DFT results

WCl₆ adsorbate on the clean (111) surface of iridium, molecularly adsorbed at 0.98 per nm² by r2SCAN+rVV10 (remark: at best metastable, as a reacted form is lower in r2SCAN+rVV10) => adsorbate net charge from Bader analysis -0.56 e, change in work function on adsorption (ΔΦ) 0.30 eV
rhodium [Fm3̄m], free-standing 1.1 nm thick (111) film, 5 atomic layers thick, top surface covered by an ordered chlorine overlayer at 8 atoms nm⁻², T = 300 K, current ∥ [101̄] by r2SCAN (remark: not checked against measurements; the adsorbed atoms are so close that they probably repel and overlap; for the clean film: magnetic here, unlike the bulk, perhaps spuriously; for the clean film: functionals differ widely on its moments) => ballistic conductance normalised by that of the bare film for the same transport direction 0.858
h-boron nitride, O_{N}, at the measured lattice, charge 0, spin 1/2, about Cs symmetry, nucleus: O with 3 B at 1.44 to 1.61 Å, part of the defect, 1.61 Å from the atom with the most spin by HSE06 => Fermi contact hyperfine coupling a_iso of ¹⁷O -77.9 MHz, ¹⁷O dipolar hyperfine coupling T (A∥ = a_iso + 2T) -5.63 MHz, oxygen-17 quadrupole coupling constant (QCC) 5.03 MHz, η_EFG 0.51, site spin magnetisation (Voronoi-cell integration) 0.056 electrons, PAW-sphere s spin population of the atom 0.008 electrons
trimethylaluminum (TMA) on Cl-terminated Si(111) (one Cl per top-layer Si atom), molecularly adsorbed at 0.87 per nm² by HSE06-D3//r2SCAN+rVV10 (remark: not checked against measurements; at best metastable, as a reacted form is lower in r2SCAN+rVV10) => Ead with ½ E(Al2Me6) as the gas-phase reference 0.11 eV
NbRuB [Pmma], r2SCAN-optimized geometry with lattice parameters b < c < a by r2SCAN + spin-orbit coupling + Boltzmann transport with a constant mean free path (remark: the same calculation in r2SCAN missed its lab check; a component's sign depends on the scattering that is assumed; so anisotropic that a polycrystal's value can lie far from the mean) => ordinary Hall coefficient for B ∥ a and ωcτ ≪ 1 at 295 K (RH < 0 for electrons) -0.437 ×10⁻¹⁰ m³/C, ordinary Hall coefficient R0 at 295 K in a weak field parallel to b (negative for electron-like carriers) -10.7 ×10⁻¹⁰ m³/C, low-field ordinary RH (295 K, H ∥ c) -3.45 ×10⁻¹⁰ m³/C, direction-averaged ordinary low-field Hall coefficient RH at 295 K (negative for electrons) -4.86 ×10⁻¹⁰ m³/C
reaction H₂O₂ + SiH(OSiH₃)₃ → H₂O + Si(OH)(OSiH₃)₃ in aqueous solution, undissociated solutes at 1 mol L⁻¹ in pure water, no explicit solvent molecules by ωB97M-V/C-PCM//B3LYP-D4 (remark: checked against only a few measurements) => ΔG_rxn at 25 °C -440.8 kJ mol⁻¹
AlN (wurtzite), Sc content 16.7% of all cation sites, Sc in alternate (0001) layers only, Al₄₀Sc₈N₄₈ cell at zero stress, uniform ferroelectric switching through the h-BN-like structure by r2SCAN+rVV10 => half the switched polarization along c 124.4 μC cm⁻², average anion displacement during polarization switching, measured against the cations 1.145 Å, mean effective charge of an anion over its switching displacement -2.97 e
the gas-phase reaction InMe2Cl → InMeCl + Me by a collision-limit estimate on r2SCAN-D4//PBE0-D3(BJ) (remark: not checked against measurements) => maximum possible log10 k∞ at 200 °C, k∞ in s⁻¹ -7.6, maximum possible log10 k∞ at 300 °C, k∞ in s⁻¹ -3.1, maximum possible log10 k∞ at 400 °C, k∞ in s⁻¹ 0.1
low-density a-InGaZnO₄ (ρ = 5.53 g/cm³), O atom (neighbours Zn at 1.98 Å (which has 4 O), In at 2.05 Å (4 O), In at 2.11 Å (5 O); 2.74 Å from the defect) at an O vacancy (charge +1; the missing O was bonded to 1 In and 2 Ga; nearest metals Ga at 1.7 Å, In at 1.8 Å, Ga at 2.5 Å, Zn at 3.4 Å and In at 3.4 Å) by HSE06 on r2SCAN geometries (remark: a learned potential made the glass; this form is never the stable one in HSE06) => integrated s spin density within the atom's PAW sphere 0.006 electrons, np↑ − np↓ within the atomic PAW sphere 0.088 electrons
Mg at the Σ13 (431)[-111] symmetric tilt grain boundary in bcc Mo, one solute atom per 1.01 nm² by RPBE (remark: only its sign in r2SCAN was checked against measurements) => Rice-Wang strengthening energy per solute atom (positive = strengthening, negative = embrittling), solute left at its as-cleaved site -0.81 eV
surface reaction RuO(Me-amd)(ads) → Ru(Me-amd)(ads) + O(ads) on Ru(0001), Me-amd: N,N'-dimethylacetamidinate by harmonic transition-state theory on RPBE//rev-vdW-DF2 => log10(kf/s⁻¹) at 200 °C 7.0, log10(kf/s⁻¹) at 300 °C 8.0, log10(kf/s⁻¹) at 400 °C 8.7, common logarithm of the rate constant of the back reaction in s⁻¹ per site, at 300 °C and unit coverages 4.9
gas-phase formation of Zr(HCOO)F₃ and HF from ZrF₄ and HCOOH by protonolysis by ωB97M-V//ωB97X-D3(BJ) (remark: this method missed its lab check on activation energies; the saddle lies below the separated products) => enthalpy of activation at 298 K (singlet pathway, from separated reactants) -13.7 kJ mol⁻¹